| Formula | System | Functional | Median speed of heat-carrying phonons along the lowest-κ direction [km/s] | Median phonon lifetime (heat-carrying modes, minimum-κ direction) [ps] |
|---|---|---|---|---|
| stibivanite-2O (VSb2O5) | T = 300 K | r²SCAN+U | 1.0 | 7.6 |